Simulation summary

TiSnF6 [R-3] / r2SCAN+rVV10 / mass density: 3.96 g/cm3 / energy above the lowest-energy combination of other phases: 40 meV per atom / atomisation energy per atom: 4.91 eV/atom
ZrS3 [P21/m] / r2SCAN+rVV10 / mass density: 3.72 g/cm3 / energy above the lowest-energy combination of other phases: -92 meV per atom / atomisation energy per atom: 5.24 eV/atom; vs measured: density 3.66 g/cm³ (monoclinic, 298 K)
PtPbS2 [P4bm] / DFT-r2SCAN / mass density: 8.74 g/cm3 / atomisation energy per atom: 4.11 eV/atom / electronic density of states at the Fermi level N(EF): 0.023 per eV per atom
VSb2 [I4/mcm] / DFT-PBE / mass density: 8.01 g/cm3 / energy above the lowest-energy combination of other phases: 36 meV per atom / atomisation energy per atom: 3.65 eV/atom / electronic density of states at the Fermi level N(EF): 0.92 per eV per atom
AlSrH4Cl [P-1] / DFT-r2SCAN / mass density: 1.95 g/cm3 / energy above the lowest-energy combination of other phases: 51 meV per atom / atomisation energy per atom: 3.08 eV/atom
CrMoO4(P2O7) [P21/m] / r2SCAN+rVV10 / mass density: 3.45 g/cm3 / atomisation energy per atom: 5.25 eV/atom
monoclinic Co2NiSe4 / DFT-r2SCAN / mass density: 7.00 g/cm3 / energy above the lowest-energy combination of other phases: 53 meV per atom / atomisation energy per atom: 3.77 eV/atom / electronic density of states at the Fermi level N(EF): 0.33 per eV per atom
Os2YB2 [Fddd] / DFT-r2SCAN / mass density: 11.21 g/cm3 / energy above the lowest-energy combination of other phases: -44 meV per atom / atomisation energy per atom: 7.05 eV/atom / electronic density of states at the Fermi level N(EF): 0.30 per eV per atom
MgSb2O4 [P42/mbc] / DFT-r2SCAN / mass density: 5.11 g/cm3 / energy above the lowest-energy combination of other phases: -53 meV per atom / atomisation energy per atom: 4.51 eV/atom; vs measured: density 5.09 g/cm³
WLiRbO4 [I-4] / DFT-r2SCAN / mass density: 4.31 g/cm3 / energy above the lowest-energy combination of other phases: -12 meV per atom / atomisation energy per atom: 5.48 eV/atom
Rh2ZnSe4 [Fd-3m] / DFT-r2SCAN / mass density: 6.83 g/cm3 / energy above the lowest-energy combination of other phases: 5 meV per atom / atomisation energy per atom: 3.81 eV/atom
Ni2ScTb2 [C2/m] / DFT-r2SCAN / mass density: 7.57 g/cm3 / energy above the lowest-energy combination of other phases: 31 meV per atom / electronic density of states at the Fermi level N(EF): 0.85 per eV per atom